Simulation summary

Task: estimate the HSE06 (relaxed in HSE06) + transition-state theory with r2SCAN prefactors result for hydrogen interstitial defect in a-Ga-Zn-O, Ga/Zn = 5/1 (174-atom sample no. 2) (remark: a learned potential made the glass; the activation energy is too high, to judge by measurements).
Answer: effective activation energy of defect diffusion, charge state +1, 100 to 400 °C 0.85 eV and log10 of the diffusion pre-exponential factor D$_0$ in cm²/s, charge state +1, 100 to 400 °C -2.6

Q: What does HSE06 on r2SCAN+rVV10 geometries give for Zn and Hf co-doped wurtzite AlN (16.7% and 16.7% of cation sites, respectively) ((0001) film at +2% biaxial strain, one quasi-random Al32Zn8Hf8N48 cell) (remark: this method missed its lab check)?
A: The calculated band gap (counting any defect levels) is 3.28 eV.

Task: estimate the optB88-vdW//rev-vdW-DF2 result for CH$_3$CH(CH$_2$)CH$_3$(a) → CH$_3$C(CH$_2$)CH$_3$(a) + H(a) on the Al-terminated (110) face of Al$_3$Ta (remark: the same calculation in rev-vdW-DF2 missed its lab check).
Answer: E$_a$ from the adsorbed reactant 0.94 eV

Task: estimate the r2SCAN-D4//ωB97X-D3(BJ) result for the gas-phase dissociative electron attachment e⁻ + TiCl3(NEtMe) → TiCl2(NEtMe)⁻ + Cl (remark: not checked against measurements).
Answer: minimum energy thermochemically required for the reaction at 0 K 3.33 eV

Task: estimate the LC-ωPBE-D3(BJ)/SMD//B3LYP-D4 result for the formation of Ti(OH)$_2$(OOH)$_2$ and Ti(OH)$_3$(NH$_2$) from H$_2$O$_2$ and Ti(OH)$_2$(OOH)(NHTi(OH)$_3$) in an aqueous medium (undissociated molecules at 1 mol/L in pure water, no explicit solvent) (remark: checked against only a few measurements).
Answer: reaction free energy at 25 °C -50.3 kJ mol⁻¹

Q: What does HSE06 + Boltzmann transport with a constant relaxation time give for CaZnSn (P6$_3$/mmc) (r2SCAN structure) (remark: the same calculation in r2SCAN missed its lab check on Hall coefficients for a constant mean free path; its Fermi surface is small, so slight doping could change this greatly; the mean Hall coefficient's sign depends on the scattering that is assumed; so anisotropic that a polycrystal's value can lie far from the mean)?
A: The ordinary low-field Hall coefficient R$_H$ for B ∥ a at 295 K (negative for electrons) is 120 ×10⁻¹⁰ m³/C, the 295 K low-field ordinary Hall coefficient (B along c, electrons negative, holes positive) is 175 ×10⁻¹⁰ m³/C and the direction-averaged ordinary low-field Hall coefficient R$_H$ at 295 K (negative for electrons) is 138 ×10⁻¹⁰ m³/C.

Q: What does DD-PBE0 give for an interstitial O2 molecule in amorphous In-Zn oxide (In:Zn = 2:1) (remark: a learned potential made the glass; not checked against measurements, and a related check on crystals missed)?
A: The std. dev. of the (0/-2) CTL over sites bordering voids is 0.23 eV, the std. dev. of the (0/-1) CTL over sites bordering voids is 0.29 eV and the std. dev. of the (-1/-2) CTL over sites bordering voids is 0.37 eV.

Q: What does ωB97X-D3(BJ) give for gaseous BaF2⁻ (doublet, anion of: barium difluoride)?
A: The mode 1 harmonic frequency (3 modes sorted low to high) is 104 cm⁻¹, the mode 2 harmonic frequency (3 modes sorted low to high) is 366 cm⁻¹ and the mode 3 harmonic frequency (3 modes sorted low to high) is 388 cm⁻¹.

Q: What does harmonic transition-state theory on rev-vdW-DF2 give for the reaction HI* → H* + I* on Si-terminated hexagonal MoSi2(10-11) (remark: this method missed its lab check on barriers)?
A: The log10(k$_f$/s⁻¹) at 200 °C is 12.1, the log10(k$_f$/s⁻¹) at 300 °C is 12.1, the log10(k$_f$/s⁻¹) at 400 °C is 12.1 and the log10 of the reactive sticking probability at 300 °C is -0.2.

Task: estimate the DD-RSH-CAM result for As$_{i}$ in zinc-blende GaSb (remark: a lower state may be missing; this method missed its lab check).
Answer: highest stable charge q 1 e and lower limit of the stable charge states -1 e

Task: estimate the BEEF-vdW on rescaled rev-vdW-DF2 geometries result for Ni/Si-terminated NiSi(111) with one Si atom 4.9 Å below the surface replaced by Mo (axes b < a < c) (remark: the same calculation in rev-vdW-DF2 missed its lab check on pure metals).
Answer: substitutional energy of Mo at the Si site (μ_Mo and μ_Si from the pure solids) 2.46 eV

Q: What does ωB97M-V//PBE0-D3(BJ) give for the gas-phase reaction SnMe3(OiPr) → SnMe2(OiPr) + Me?
A: The BDE_298 is 289.1 kJ mol⁻¹, the ΔG$_{rxn}$ at 298 K and 1 bar is 241 kJ mol⁻¹, the ΔG$_{rxn}$ at 500 K and 1 bar is 208 kJ mol⁻¹ and the ΔG$_{rxn}$ at 700 K and 1 bar is 175 kJ mol⁻¹.

Q: What does rev-vdW-DF2 give for solid C12H28GeO4 (SMILES CC(C)[O][Ge]([O]C(C)C)([O]C(C)C)[O]C(C)C) (molecular crystal, space group I41/a, 2 formula units per primitive cell)?
A: The ρ is 1.295 g/cm³, the lattice constant a is 8.057 Å, the lattice constant c is 24.412 Å and the lowest non-acoustic phonon frequency at the Gamma point is 18 cm⁻¹.

Task: estimate the ωB97M-V/SMD//B3LYP-D4 result for the second transition state in the aqueous cleavage of the Si-C bond of SiF-CH2 at a corner of the cage Si4(CH2)6, whose other corners bear H (a cluster model of SiC) by OH⁻ (3 further explicit waters, etchant at 1 mol/L, associative path; at this point: Si-C breaks and H transfer).
Answer: Wiberg bond index of the Si–C bond to the leaving group 0.17, IAO charge on the central Si atom 1.71 e and q$_{IAO}$(leaving C) -1.23 e

Q: What does TASK on r2SCAN geometries give for the P42/mnm phase of SnO$_2$ containing 1.1×10²¹ molybdenum atoms per cm³ in place of 4.17% of its tin atoms (periodic array of neutral dopants, at the undoped r2SCAN lattice, no spin-orbit coupling) (remark: not checked against measurements)?
A: The rms electron–defect scattering matrix element of the dopant multiplied by supercell volume Ω, for q = 0.65 Å⁻¹ at 1.50 eV from the conduction band edge is 57 eV Å³.

Task: estimate the r2SCAN+rVV10//PBE0-D3(BJ) result for the gas-phase reaction Al(CH3CH(CH2)CH3)2(Me-amd) → Al(CH3CH(CH2)CH2)(Me-amd) + CH3CH(CH3)CH3 (Me-amd: N,N'-dimethylacetamidinate) (remark: the same calculation in ωB97M-V missed its lab check on main-group barriers).
Answer: transition-state enthalpy relative to reactants at 298 K, one step 221.1 kJ mol⁻¹